* H5NBr2 (Imm2), pressure: 2 GPa: DFT (LDA) (remark: without LO-TO splitting) highest-frequency Γ mode without LO–TO splitting 3120 cm^-1
* Al2NP (P3m1): vdW-DF2 (remark: without LO-TO splitting) highest-frequency Γ mode without LO–TO splitting 595 cm^-1
* KIrS2 (P-3m1): DFT-r2SCAN (remark: without LO-TO splitting) highest-frequency Γ mode without LO–TO splitting 347 cm^-1
* GaAlSb2 (Pmc21): PET-MAD-S 1.6+D3(BJ) (machine-learned potential) (remark: without LO-TO splitting) highest-frequency Γ mode without LO–TO splitting 323 cm^-1
* TaCu2Al (P4/mmm): DFT-HSE06 (remark: without LO-TO splitting) highest-frequency Γ mode without LO–TO splitting 281 cm^-1
* GaAl2P3 (Imm2): DFT-PBEsol (remark: without LO-TO splitting) highest-frequency Γ mode without LO–TO splitting 440 cm^-1
* rock-salt TiC (Fm-3m), +1.5% uniaxial strain along [110], other dimensions held: MEAM (force field) (remark: without LO-TO splitting) highest-frequency Γ mode without LO–TO splitting 708 cm^-1
* YScAlN3 (P3m1), +0.8% uniaxial strain along [1-100]: DFT-PBEsol (remark: without LO-TO splitting) highest-frequency Γ mode without LO–TO splitting 658 cm^-1
* PdAg3 (I4/mmm): EAM (force field) (remark: without LO-TO splitting) highest-frequency Γ mode without LO–TO splitting 186 cm^-1
* LuLi2GaS4 (I-4): DFT-r2SCAN (remark: without LO-TO splitting) highest-frequency Γ mode without LO–TO splitting 358 cm^-1
* scandium orthotantalate (C2/c), (001) in-plane biaxial strain of -3.6%, no out-of-plane cell relaxation: DFT-HSE06 (remark: without LO-TO splitting) highest-frequency Γ mode without LO–TO splitting 885 cm^-1
* Ga5Al3TeSe7 (P3m1), (0001) in-plane biaxial strain of -2.25%, no out-of-plane cell relaxation: PET-OMat-S+D3(BJ) (machine-learned potential) (remark: without LO-TO splitting) highest-frequency Γ mode without LO–TO splitting 462 cm^-1
* ScAl2 (P6/mmm): DFT-r2SCAN (remark: without LO-TO splitting) highest-frequency Γ mode without LO–TO splitting 391 cm^-1
* MgIn2GeN4 (I-42m), -1% biaxial strain in the (100) plane: DFT-HSE06 (remark: without LO-TO splitting) highest-frequency Γ mode without LO–TO splitting 720 cm^-1
* TaRuIrCu (Pmmm): DFT-PBEsol (remark: without LO-TO splitting) highest-frequency Γ mode without LO–TO splitting 228 cm^-1
* KCd2AlSe4 (I-4), pressure: 2 GPa: DFT-PBEsol (remark: without LO-TO splitting) highest-frequency Γ mode without LO–TO splitting 349 cm^-1